{"formula": "orthorhombic Mo2Co2Al", "sg": "Immm, orthorhombic", "case": "constrained to the Ti2Co2Al lattice", "xc": "r2SCAN", "mean NN distance [Å]": 2.387, "avg. NN distance at the Mo site (11 neighbors) [Å]": 2.690}
{"formula": "rhombohedral Pd3Pt2Ni3", "sg": "R3m, rhombohedral", "case": "constrained to the Fe3Pt2Ni3 lattice", "xc": "PBEsol", "mean NN distance [Å]": 2.521, "avg. NN distance at the Pd site (12 neighbors) [Å]": 2.605}